Simulation summary

1. BiF3 (Fm-3m): r2SCAN meta-GGA DOS effective mass of electrons m_de 1.97 m₀, smallest principal value of the conduction-band effective mass tensor 0.58 m₀, electron effective mass in the heaviest direction 0.58 m₀, energy of the next band above the CBM at the same k-point, relative to the CBM 2.61 eV, valence-band DOS effective mass 6.80 m₀, effective hole mass m_h* along the direction of smallest mass 2.07 m₀
2. Ni2Cr2S5 (C2/m): r2SCAN meta-GGA DOS effective mass of electrons m_de 6.09 m₀, smallest principal value of the conduction-band effective mass tensor 0.93 m₀, electron effective mass in the heaviest direction 20.6 m₀, energy of the next band above the CBM at the same k-point, relative to the CBM 0.15 eV, valence-band DOS effective mass 1.20 m₀, effective hole mass m_h* along the direction of smallest mass 0.83 m₀
3. chromium chloride CrCl2 (No. 58): r²SCAN+rVV10 DOS effective mass of electrons m_de 15.62 m₀, smallest principal value of the conduction-band effective mass tensor 1.37 m₀, energy of the next band above the CBM at the same k-point, relative to the CBM 0.04 eV, valence-band DOS effective mass 12.93 m₀, effective hole mass m_h* along the direction of smallest mass 6.79 m₀, highest hole effective mass in any crystal direction 18.87 m₀
4. LaInI4 (Amm2): r²SCAN+rVV10 DOS effective mass of electrons m_de 2.97 m₀, smallest principal value of the conduction-band effective mass tensor 1.97 m₀, energy of the next band above the CBM at the same k-point, relative to the CBM 0.25 eV, valence-band DOS effective mass 1.17 m₀, effective hole mass m_h* along the direction of smallest mass 0.34 m₀, vertical energy spacing from the valence band edge to the next band below 1.46 eV